Mg₂VO₄ (I4₁/amd) by r²SCAN+U -> volume 10.3 Å^3/atom
Ti2MoCu (P4/mmm) by r2SCAN meta-GGA -> bulk modulus B 152 GPa
Rb₈K₈Na₇InAl₈F₄₈ (Fm3̄m) by HSE06 hybrid DFT -> calculated E_g^dir 5.56 eV, calculated band gap with SOC 5.53 eV
CuAsO₂ (Pbcm) by r²SCAN+rVV10 -> formation energy -0.93 eV atom⁻¹
melilite-type Ca₂ZnSi₂O₇ by HSE06 hybrid DFT -> calculated band gap E_g 5.92 eV
(022̄1) Ni₁₈Ge₇Si₂ surface (R3m), spin polarisation off by r2SCAN meta-GGA -> γ_surf 1.88 J m-2
Ta₂TeSe₂ (P2₁/m) by r2SCAN meta-GGA -> net magnetic moment μ 0.00 Bohr magnetons per atom
Gd₁₂Ga₄O₂₃ (Pm) by r2SCAN meta-GGA -> density ρ 7.62 g/cc, energy relative to the most stable decomposition products 32 meV per atom
AgHf3S6 (P-31m) by r²SCAN+rVV10 -> formation energy -1.56 eV atom⁻¹
ordered Mg₀.₅Cd₀.₅S (Pna2₁) by r²SCAN+rVV10 -> bulk modulus B 62 GPa
MgBe₂Al₂N₄ (P3̄m1) by derived from a search for surface states (r²SCAN) -> surface band gap as a percentage of the bulk gap at the semi-local level 94 %
La₄Rh₃ (I4̄3d) by r²SCAN+rVV10 -> density ρ 8.07 g/cc, atomization energy per atom 5.62 eV atom⁻¹, DOS(E_F) 0.719 per eV per atom
Na₇O₃(OH) (Cmc2₁) by HSE06 hybrid DFT -> calculated E_g^dir 3.59 eV
Cs₃MgI₅ (I4/mcm) by r²SCAN+rVV10 -> bulk modulus B 11 GPa
W(AsO3)(AsO4) (P213) by r²SCAN+U -> weight fraction released as O₂ in the first step 3.6 %
(131) La₃GaN surface (Cmcm) by r2SCAN meta-GGA -> γ_surf 0.77 J m-2
SrCaBe4Al4N8 (P4/m) by r2SCAN meta-GGA -> formation energy -1.34 eV atom⁻¹
(100) Fe₄Pt₃Au surface (P4/mmm) by r2SCAN meta-GGA -> γ_surf 1.91 J m-2
Ga₂SbS₂ (P3) by r²SCAN+D4 -> net magnetic moment μ 0.00 Bohr magnetons per atom
Al₂₄ZrGe₄TcO₄₈ (P2) by r2SCAN meta-GGA -> formation energy -3.00 eV atom⁻¹
Cs₆SbTe₅O₁₁F₇ (P1̄) by r²SCAN+rVV10 -> formation energy -1.96 eV atom⁻¹
Ni₅PdBe₄Zn₃ (I4mm) by r2SCAN meta-GGA -> volume 10.4 Å^3/atom
CaCdGe₂N₄ (I4̄) by a fit to the RPA's screening (on r²SCAN's bands) -> range-separation parameter 1.39 Å⁻¹
(010) AgSnF₅ surface (C2/c) by r2SCAN meta-GGA -> γ_surf 0.25 J m-2